Crystal & Space group & Case & Method & Result \\
\hline
LiScTe4 & P21/c & - & DFT-PBEsol & lattice parameter along the a axis 6.922 Å; b lattice parameter 6.970 Å; lattice parameter c 6.957 Å; density 5.564 g cm⁻³; avg. NN distance r$_{NN}$ 2.818 Å; conventional unit-cell parameter β 90.38 degrees \\
(110) bcc Fe surface & - & 3.9 Å thin film & DFT-PBE & D(E) averaged from about 0.2 eV below to about 0.2 eV above E$_F$ 1.145 states/eV per atom; electron spin polarization in an energy window around E$_F$ -40.48 %; maximum spin magnetic moment on a single atom 2.528 μB \\
ordered Mg$_{0.25}$Zn$_{0.75}$SiN$_2$ & P1 & - & PET-OMAD-S (machine-learned potential) & volume per atom 10.4 Å³ per atom \\
(001) rutile-type WO$_2$ surface & - & 4.1 Å thin film & DFT-PBE & avg. NN distance r$_{NN}$ 1.962 Å; vertical distance between the film's topmost and bottommost nuclei 2.567 Å; minimum atomic pair distance r$_{min}$ 1.957 Å \\